formula; symmetry; system; method; result
trigonal Cu2Al3; P-3m1; under biaxial strain of +1.6% in the (0001) plane; DFT-PBE; lowest zone-center optical phonon frequency (negative if imaginary) 102.1 cm^-1
Ba4V2O9; P63/m; -; PBE+U; maximum site-projected spin moment 0.000 μB